DFT results

CCSD(T)//ωB97X-D3(BJ) gives the gas-phase dissociative electron attachment e⁻ + HfCpMe → HfMe + Cp⁻ (remark: not checked against measurements) a thermochemical onset at 0 K of 2.53 eV. DFT-r2SCAN predicts that interstitial O at the (211) twin boundary in θ-CuAl2 (1 solute atom per 0.74 nm²) (remark: not checked against measurements) has a Rice-Wang change in work of separation per solute atom, solute at its most stable site on either fracture surface (negative if embrittling) of -0.20 eV, a change in work of separation per unit area (solute at its most stable site on either fracture surface) of -0.04 J/m2 and a fracture-surface segregation energy, lowest over the sites of both surfaces, relative to interstitial solute in bulk CuAl2 (negative = attractive) of -0.60 eV. ωB97M-V/C-PCM//B3LYP-D4 with no outer waters and a literature proton hydration energy predicts that the uptake of Cl⁻ and H⁺ by [HfCl2(OH)4]²⁻ in water to form [HfCl3(OH)3]²⁻ with loss of H2O (remark: not checked against measurements, and ωB97M-V/SMD's mean absolute error on binding constants is 8.1 log units) has a log K at 25 °C of 7.3. DFT-r2SCAN predicts that Mg_Si-Mg_Si in α-quartz silicon dioxide (charge 0, atom: Mg with 4 O at 1.89 to 2.27 Å, part of the defect) has a ground-state Bader charge of Mg of 1.71 e. HSE06-D3//r2SCAN+rVV10 predicts that EtSH adsorbed on hydroxylated β-Ga2O3(010), with 5.8 terminal OH and 5.8 bridging OH per nm² (molecular adsorption, coverage 0.73 nm⁻²) (remark: not checked against measurements) has a ΔE_ads (negative means binding) of -0.84 eV. HISS gives a Si dangling bond (backed by two N and one O) near the interface of Si2N2O on Si(001) (3.5 Å into the amorphous Si2N2O from interface 1, Fermi level at the VBM of Si, against H2 molecules) (remark: one site in one model; not checked against measurements) an E_f from the H-passivated site, q = +1 of 2.25 eV, an E_f from the H-passivated site, q = 0 of 1.90 eV and an E_f from the H-passivated site, q = -1 of 3.58 eV. HSE06 on r2SCAN+rVV10 geometries gives yttrium and silicon co-doped monoclinic HfO2 (P21/c) on 12.5% and 6.25% of cation sites respectively, with 3.12% of O sites vacant for charge compensation (stress-free, Hf26Y4Si2O62 SQS supercell, one configuration) (remark: not checked against measurements; the polar phase is strongly distorted) a highest occupied state relative to that of the ferroelectric Pca2_1 phase (anion alignment) of 0.05 eV and a conduction-band offset relative to the polar Pca21 phase (anion-aligned) of -0.13 eV. DFT-r2SCAN predicts that an O atom (bonded to 2 In and 1 Ga at 1.85 to 2.16 Å) in amorphous InGaZnO4 of low density (4.75 g/cm³) (defect-free, quenched sample 4) (remark: such values missed their lab check; a learned potential made the glass) has a ¹⁷O QCC (C_Q) of 4.71 MHz and a quadrupolar asymmetry parameter η_Q of 0.53. r2SCAN + Landauer transport predicts that the (10-16)[1-210] symmetric tilt GB in hcp Os (remark: this method missed its lab check; may not be converged) has an AR of 0.981 fΩ m², a mean probability of electron backscattering at the interface of 59.2 % and a Landauer conductance per unit cross-sectional area of 0.6033 ×10¹⁵ S/m². ωB97M-V//ωB97X-D3(BJ) predicts that gaseous In(NMe3) (name: (trimethylamine)indium) has a ΔE_relax (cation, neutral geometry → cation geometry) of -0.04 eV. PBEsol (partly with r2SCAN force constants) + T-matrix and Boltzmann transport predicts that Ni_i in diamond (carbon) (neutral, defect concentration 1 × 10²⁰ cm⁻³) (remark: the same calculation in r2SCAN missed its lab check; from a small supercell, whose images affect the defect strongly) has a lattice thermal conductivity at 300 K with defect scattering from force-constant changes only (defect mass neglected) of 445 W m⁻¹ K⁻¹. r2SCAN+rVV10 predicts that a gain peak (mostly the Ge-H stretch of GeH bonded to Ge and two Si) in the infrared difference spectrum (after less before, reacting groups only, field normal to the surface, 20 cm-1 line width) of the step H* + H* → H2(g) (with one atom from each of two neighbouring top atoms that aren't dimerised (GeH-H and GeH-H); each site atom also has an outer H) on hydrogen-covered 2×1 silicon (001) surface (in-plane cell area of 2.4 nm²) (remark: not checked against measurements; this method's intensities are noisy on Si and Ge, and weak ones by twofold or more; the product may have lower forms) has an IR intensity gain per cell, expressed as a single line of equal peak height of 41 km/mol.